Simulation summary

Q: What does r2SCAN give for an O atom (bonded to 3 In and 1 Ga; 3.09 Å from the defect) at interstitial H (charge +1; as a hydroxyl; nearest metals In at 2.5 Å, In at 2.6 Å, Zn at 2.8 Å, In at 3.1 Å and Ga at 3.3 Å) in amorphous In-Ga-Zn oxide (In:Ga:Zn = 10:1:1) (remark: not checked against measurements; a learned potential made the glass; without the cell's charged background, about 0.2 eV higher per unit of positive charge; with the core hole its sign may differ)?
A: The initial-state O 1s core-level binding energy shift relative to the O average in the defect-free film is 0.46 eV and the initial-state ΔBE(O 1s) vs. the same atom without the defect is -0.01 eV.

Task: estimate the PBEsol result for the band of the Si-H stretch of SiH3 bonded to O (the lower in wavenumber of 2 such; one mode per cell) at the reacting site before the step O-H* + O-SiH3* → (O)2SiH2* + H2 (earlier: SiH3(NiPr2) binds at O-H and loses NiPr2 as HNiPr2) on amorphous SiO2 with 4.1 OH per nm² (1.5 nm² cell) (remark: not checked against measurements; one small patch, and a learned potential made the glass).
Answer: infrared intensity per cell for polarization perpendicular to the surface 1.3 km/mol

Task: estimate the RPBE result for B2 nickel monoaluminide in Pm-3m.
Answer: lattice parameter a 2.917 Å
In experiments on it, a = 2.88 Å (B2, kappa-iii precipitate in cast nickel-aluminium bronze).

Task: estimate the scalar-relativistic r²SCAN result for the Be + Se system (two neutral atoms in free space) (lowest unrestricted SCF solution located).
Answer: 2M_S at R = 0.4 Å 0.00, 2M_S at R = 0.45 Å 0.00, 2M_S at R = 0.5 Å 0.00, 2M_S at R = 0.6 Å 0.00, 2M_S at R = 0.7 Å 0.00 and 2M_S at R = 0.8 Å 0.00

Task: estimate the RPBE result for the Σ3 (111)[1-10] symmetric tilt CSL boundary in CsCl-type RhAl with Rh substituted by Si (one segregated atom for every 0.61 nm² of boundary) (remark: not checked against measurements; the solute relaxes over 1 Å off that site).
Answer: E_seg at the most stable segregation site, relative to a substitutional site in bulk RhAl (negative if bound) -2.01 eV

Q: What does HSE06 give for P on Si's site next to P on Si's site in β-Si3N4 in P63/m (charge -1, spin 1/2, about C1 symmetry) (remark: this charge is never the stable one)?
A: The total spin population on the N atoms is 0.32 electrons, the total spin population on the P atoms is 0.58 electrons and the total spin population on the Si atoms is 0.11 electrons.

Q: What does PBEsol + Landauer transport give for O_i at the Σ17 (1 -5 5)/(-7 -1 1) asymmetric GB of bcc Mo, 61.9° misorientation (site 2 of 60, sorted from most to least stable with an ML potential, 0.71 solute atoms nm⁻²) (remark: the same calculation in r2SCAN missed its lab check on pure metals' clean boundaries)?
A: The change in specific resistance relative to the clean grain boundary is 0.052 fΩ m², the AR is 0.951 fΩ m², the R̄ (incident from (1 -5 5) grain) is 53.0 %, the R̄ (incident from (-7 -1 1) grain) is 55.3 % and the Landauer conductance per unit cross-sectional area is 0.5698 ×10¹⁵ S/m².

Q: What does r2SCAN give for an O atom (bonded to 1 Ga and 3 Zn; 3.18 Å from the defect) at an O vacancy (charge 0; the missing O was bonded to 4 Zn; nearest metals Zn at 1.4 Å, Zn at 1.9 Å, Zn at 1.9 Å, Ga at 3.3 Å and Zn at 3.5 Å) in amorphous Ga-Zn oxide (Ga:Zn = 1:5) (remark: such values missed their lab check; a learned potential made the glass)?
A: The ¹⁷O quadrupole coupling C_Q (eQV_zz/h) is -2.53 MHz and the η_Q is 0.67.

Q: What does rev-vdW-DF2 give for Zn adatom on Co(0001)?
A: The minimum adsorbate–surface Zn–Co distance is 2.46 Å.

Task: estimate the transition-state theory on r²SCAN+rVV10 result for bis(ethylcyclopentadienyl)ruthenium adsorbed on a full inhibitor layer of trimethoxy(propyl)silane (bound by Si(nPr)(OMe)3 → SiC5H13O2* + CH3O*; 1.7 per nm²) on clean (100) surface of TiN (surface cell area 1.78 nm²) (remark: not checked against measurements; its electronic state is in doubt; with estimated vibrations).
Answer: Arrhenius activation energy for molecular desorption (250 °C) 0.57 eV, log10 of the pre-exponential factor for molecular desorption in s⁻¹ at 250 °C 18.2, log10 of the molecular desorption rate constant in s⁻¹ at 150 °C 11.4 and log10 of the molecular desorption rate constant in s⁻¹ at 250 °C 12.8

Q: What does ωB97M-V//ωB97X-D3(BJ) give for gas-phase CO⁺ formation via e⁻ + AlH3(CO) → AlH3 + CO⁺ + 2e⁻ (remark: not checked against measurements)?
A: The thermochemical threshold at 0 K is 14.61 eV.

Task: estimate the RPBE ΔSCF on r²SCAN+rVV10 geometries result for a Cl atom (bonded to 2 Ir of the surface) of reacted SiMeCl3 (split into CH3Cl2Si (on Ir and O) and Cl (on Ir)) on Ir(111), with a quarter layer of O in fcc hollows (2×2) (coverage 0.98 per nm²) (remark: its lab check passed, but had no case like this; other products may be lower).
Answer: Cl 2p3/2 binding energy (referenced to the Fermi level, calibrated to one measured line) 198.19 eV

Task: estimate the HISS + transition-state theory with a kT/h prefactor result for a Si dangling bond (backed by three Si) near the interface of HfO2 on Si(001) (0.7 Å into the Si from interface 2, the lower (001) face of Si against HfO2, total charge +1, reaction: Si-H → bare Si + H in a nearby bond) (remark: one path at one site in one model; the atom ends bonded to another, not bare; the products have a lower arrangement; a carrier stays in the bands, so the reacting atoms have another charge; the same calculation in HSE06 missed its lab check).
Answer: zero-point-corrected log10 of the reverse reaction rate in s⁻¹ at 125 °C 5.4 and zero-point-corrected log10 of the reverse reaction rate in s⁻¹ at 400 °C 8.7

Task: estimate the PBEsol result for the band of the in-plane vibration of H bonded to three Ru (the lower in wavenumber of 2 such; one mode per cell) at the reacting site after the step H2O → OH* + H* (H2O dissociates at a bond to H) on Ru(0001) with no preadsorbed species (1.0 nm² surface cell) (remark: not checked against measurements; the product may have lower forms).
Answer: infrared intensity per cell for polarization perpendicular to the surface 0.0 km/mol

Q: What does rev-vdW-DF2 give for Ta(HCl)(NH)Cl/ε-TaN(10-11) (N-terminated surface) (remark: some starts fell apart, so it may be short-lived)?
A: The minimum adsorbate–surface Ta–N distance is 2.08 Å, the shortest bond from adsorbate Ta to surface Ta is 2.77 Å, the minimum adsorbate–surface N–Ta distance is 2.13 Å, the longest Ta-Cl bond length in the adsorbate is 2.66 Å, the chlorine–hydrogen bond length in the adsorbate is 1.32 Å and the tantalum–nitrogen bond length in the adsorbate is 2.04 Å.

Task: estimate the rev-vdW-DF2 result for NiSi(111) slab, Ni/Si-terminated, with adsorbed atomic C (remark: the surface itself rearranges).
Answer: net Bader charge of the adsorbate -2.21 e, adsorbate-induced work function change, one adsorbate per 1.16 nm² -0.08 eV and largest harmonic frequency of the adsorbed species 709 cm^-1

Q: What does RPBE at r²SCAN's lattice give for Si on the Ga site complexed with N on the O site in monoclinic IGZO in P2/m (Ga and Zn ordered in rows, charge +2, C1 symmetry, local vibrational mode: the 3rd highest of 3) (remark: its lab check passed, but had no case like this)?
A: The harm. freq. is 806 cm^-1.

Q: What does r²SCAN+rVV10 give for t-HfO2:Sr (P42/nmc) with 3.12% Sr on the cation sublattice and 1.56% charge-compensating V_O on the O sublattice (-2% biaxial strain relative to the polar phase's (001) plane, lowest-energy orientation for this phase, one Hf31SrO63 SQS cell) (remark: the tetragonal cell is distorted, and is tetragonal only on average)?
A: The average Bader charge per Sr atom is 1.60 e, the average Bader charge per Hf atom is 2.73 e and the average Bader charge per O atom is -1.37 e.

Q: What does DD-PBE0 on HSE06 geometries give for a substitutional Au impurity in c-silicon (charge 0, spin 1/2, about C1 symmetry, nucleus: Si with 3 Si at 2.30 to 2.39 Å and 1 Au at 2.41 Å, 3.82 Å from the atom with the most spin) (remark: not the lowest state that a search found; the ground state is unsure)?
A: The N↑ − N↓ in the atom's Voronoi cell is -0.015 electrons.

Q: What does r²SCAN+rVV10 give for the reaction H* + H* → H2(g) (recombinative desorption) at the two atoms of one dimer (Si-H and Sn-H) on Si(001)-(2×1)-H surface (2.36 nm² supercell) (remark: the surface rearranged as it relaxed)?
A: The TS distance between the two H atoms that become bonded is 1.05 Å, the R(Si-H) in the transition-state geometry, bond broken is 1.63 Å, the R(Sn-H) in the transition-state geometry, bond broken is 2.44 Å and the lower limit of the transition-state imaginary frequency is 942 cm^-1.

Task: estimate the r²SCAN+rVV10//rev-vdW-DF2 result for the surface reaction HCl(ads) → Cl(ads) + H(ads) on tetragonal MoSi2(112) (Si-terminated, F precoverage 9.7 nm⁻²) (supercell area of 1.24 nm²) (remark: the same calculation in rev-vdW-DF2 missed its lab check on clean surfaces' barriers; the surface itself rearranges; may include a further rebuilding of the surface; any barrier to entering the layer is left out).
Answer: energy of the activated complex relative to the reactant in the gas phase 0.26 eV

Q: What does PBEsol + Landauer transport give for the (110) BCC V/(111) FCC Rh stack (layers bottom-up, max. strain 2.5%, close-packed directions parallel) (remark: the same calculation in r2SCAN missed its lab check; an idealized interface; its magnetic state is unsure)?
A: The specific resistance of the spin-up channel is 1.30 fΩ m² and the RA of the spin-down channel alone is 1.30 fΩ m².

Q: What does rev-vdW-DF2 give for inward hopping of O at the Cu (111) facet (2.0 × 10¹⁴ O atoms/cm², migration from the most favorable site no deeper than 2.15 Å to the most favorable one 2.15–4.3 Å deep)?
A: The E_a (overall, without ZPE) is 1.15 eV, the ZPE(TS) − ZPE(IS) is 0.01 eV and the frequency factor at 300 °C is 4.3e+12 s⁻¹.

Q: What does HSE06 on r²SCAN+rVV10 geometries give for Gd-substituted GaN in the layered hexagonal phase, kept flat, with Gd at 8.33% cation-site occupancy (epitaxially strained to the (0001) plane of the wurtzite phase at -3% biaxial strain, single Ga44Gd4N48 SQS) (remark: not checked against measurements)?
A: The energy relative to the wz film is 564.2 meV per formula unit.

Task: estimate the r²SCAN with HSE06 band edges result for Pd on the Al site in w-aluminum nitride (remark: less sure for a partly filled d or f shell; the host's gap may be too narrow).
Answer: (2+/1+) CTL above the VBM 0.48 eV, (2+/1+) CTL below the CBM 5.11 eV, (1+/0) CTL above the VBM 1.42 eV, (1+/0) CTL below the CBM 4.17 eV, (0/1-) CTL above the VBM 2.78 eV and (0/1-) CTL below the CBM 2.82 eV

Q: What does LDA give for Gd-substituted AlN in the layered hexagonal phase, kept flat, with Gd at 16.7% cation-site occupancy (epitaxially strained to the (0001) plane of the wurtzite phase at +3% biaxial strain, single Al40Gd8N48 SQS) (remark: not checked against measurements)?
A: The lattice parameter a is 3.304 Å and the c lattice parameter is 4.482 Å.

Task: estimate the PBEsol result for Ni-substituted Rh(111) with 25% Ni in the first atomic layer (remark: the added element's arrangement is assumed).
Answer: d-band centre of top-layer Ni with respect to E_F -1.33 eV and d-band centre of top-layer Rh with respect to E_F -1.78 eV

Q: What does RPA+rSE@PBEsol//r²SCAN+rVV10 give for Mo(CO)6 adsorbed on hydroxylated monoclinic ZrO2(-111), with 4.5 bridging OH per nm² (coverage 0.75 per nm², intact) (remark: not checked against measurements)?
A: The adsorption energy, defined as E(adsorbate/surface) − E(surface) − E(free adsorbate) is -0.71 eV.

Task: estimate the CCSD(T)//PBE0-D3(BJ) result for the gas-phase reaction ZnEt2 + H2S → ZnEt(SH) + C2H6 (remark: not checked against measurements).
Answer: enthalpy of reaction at 298 K -118.0 kJ/mol

Q: What does HSE06-D3(BJ)//r²SCAN+rVV10 give for the reaction HfCl4 → HfCl3* + Cl* (dissociative adsorption) on monolayer h-BN (cell area 1.35 nm²) (remark: not checked against measurements)?
A: The ΔE_ads of the pre-reaction complex (negative when bound) is -0.52 eV and the relative energy of the product (non-interacting reactants taken as zero) is 2.09 eV.

Q: What does PBE0-D3(BJ) on r²SCAN+rVV10 geometries give for the reaction Ca-O + H2O → Ca-OH + H-O of one molecule with one Ca-O bond in CaMgSi2O6 in non-crystalline form (at one 2.36 Å bond picked as typical, with the attacked Ca bonded to 6 O, and the leaving O to 1 Si, 1 Mg and 1 Ca at angles of 104° and 129° to the bond) (remark: barely checked against measurements; a learned potential made the glass; other bonds change too; probably about 0.2 eV too low, to judge by coupled cluster on molecules; the search is unsure in glasses with a metal; the attacked bond doesn't fully break)?
A: The TS energy (relative to the isolated molecule and bare glass) is 1.06 eV and the reaction barrier measured from the molecule's most stable state beside the bond is 2.03 eV.

Q: What does binary-encounter-Bethe (BEB) theory on Hartree-Fock orbitals with an ωB97M-V threshold give for gaseous ZnCl2(AsH3) (name: (arsine)dichlorozinc) (remark: not checked against measurements)?
A: The peak value of the total electron ionisation cross-section Q_ion is 13.7 Å² and the electron impact energy at maximum σ_ion is 70 eV.